* hexagonal SiC (P6_3mc), knocked-on silicon atom, 4H polytype, on one of the polytype's inequivalent sites, bonded to 4 C, 192-atom cell at 0 K, kicked along [1 -0.61 -0.39 0.7], 33° from pointing at a bonded neighbour, on a line that passes 0.7 Å from the Si atom 3.0 Å ahead, one trajectory after a recoil of 81 eV: r2SCAN molecular dynamics excess potential energy over the defect-free crystal at t = 415.01 fs 24.28 eV
* AlAs (F-43m), recoiling Al atom, bonded to 4 As, 144-atom cell at 0 K, kicked along [-1 0.15 0.55], 46° from pointing at a bonded neighbour, on a line that passes 1.1 Å from the As atom 4.6 Å ahead, one trajectory after a recoil of 29.7 eV: r2SCAN molecular dynamics excess potential energy over the defect-free crystal at t = 405.86 fs 18.64 eV, excess potential energy over the defect-free crystal at t = 609.39 fs 17.02 eV
* ZnGaInO4, knocked-on oxygen atom, layered, Ga/Zn-ordered structure, axes b < a < c, bonded to 2 Ga and 2 Zn, 182-atom cell at 0 K, kicked along [-0.03 -1 -0.16], 44° from pointing at a bonded neighbour, on a line that passes 0.7 Å from the Ga atom 3.9 Å ahead, one trajectory after a recoil of 17.2 eV: r2SCAN molecular dynamics (remark: may be off, as a trajectory didn't conserve energy well; may depend on the k-points and the cell's size) excess potential energy over the defect-free crystal at t = 3.12 fs 1.37 eV, excess potential energy over the defect-free crystal at t = 3.91 fs 2.12 eV, excess potential energy over the defect-free crystal at t = 5.5 fs 3.92 eV, excess potential energy over the defect-free crystal at t = 8.9 fs 6.32 eV, excess potential energy over the defect-free crystal at t = 12.78 fs 6.81 eV, excess potential energy over the defect-free crystal at t = 19.33 fs 8.46 eV
* SiO2, knocked-on silicon atom, α-quartz structure, bonded to 4 O, 180-atom cell at 0 K, kicked along [0.27 -1 0.73 -0.64], 49° from pointing at a bonded neighbour, on a line that passes 1.2 Å from the O atom 3.3 Å ahead, one trajectory after a recoil of 35.7 eV: r2SCAN molecular dynamics excess potential energy over the defect-free crystal at t = 36.33 fs 26.67 eV, excess potential energy over the defect-free crystal at t = 56.17 fs 29.17 eV, excess potential energy over the defect-free crystal at t = 81.84 fs 25.80 eV, excess potential energy over the defect-free crystal at t = 124.63 fs 24.03 eV, excess potential energy over the defect-free crystal at t = 185.98 fs 19.70 eV, excess potential energy over the defect-free crystal at t = 275.88 fs 14.90 eV